Within r²SCAN+U, Sr6NiRu2O12 in C2/m, No. 12 is found to have a mean Bader charge (Sr) of 1.60 e, a mean Bader charge (Ni) of 1.35 e, a mean Bader charge (Ru) of 2.08 e and a mean Bader charge (O) of -1.26 e.